We ran HSE06 on a Si vacancy with N in place of C beside it near the interface of nitrided SiO2 on the polar faces of 4H-SiC (4H-SiC (0001) Si-face/SiO2 after nitridation, interface 1, 3.2 Å into the 4H-SiC) (remark: one site in one model; a broken-symmetry spin state; this method missed its lab check) and found that its isotropic C-13 hyperfine coupling of the atom with the most spin (charge state 0) is 62.2 MHz.